Calculated properties

The Br_O defect (site 1 of 3) in monoclinic SiO2 (space group C2/c) (Br doping level: 2.78%) was studied in hybrid DFT (HSE06), where its ⟨dNN⟩ (dopant site, 2-fold coordination) equals 2.548 angstrom and its relative variation of the volume per atom equals 5.771 %.

Within SevenNet-0+D3(BJ) (machine-learned potential), the neutral As_In defect in orthorhombic InGa2AlAs4 (space group Pmm2) (32-atom cell, chemical potentials of the pure elements) is found to have a ΔEf of 0.99 eV.

The Sn_Fe defect in tetragonal FePt3 (space group P4/mmm) (on 1 of 8 sublattice sites) was studied in DFT (r2SCAN), where its substitution energy E_sub equals -0.19 eV.

Within hybrid DFT (HSE06), orthorhombic MgLaNiAl (space group Cmc2_1) is found to have a calculated band-gap energy of 0.00 eV.